Computed values

PET-OMat-S (machine-learned potential) run on Rh3Ni in P63/mmc finished: shear modulus (Hill average) = 86.07 GPa, Young's modulus (Hill average) = 229.0 GPa, elastic constant C11 = 363.3 GPa, elastic constant C12 = 153.0 GPa, elastic constant C13 = 151.7 GPa, elastic constant C33 = 382.1 GPa
PET-MAD-S 1.6 (machine-learned potential) run on CSi₄ in I4₁/amd, no. 141 finished: shear modulus (Hill average) = 69.11 GPa, Young's modulus (Hill average) = 173.3 GPa, elastic constant C11 = 187.8 GPa, elastic constant C12 = 53.15 GPa, elastic constant C13 = 90.83 GPa, elastic constant C33 = 228.6 GPa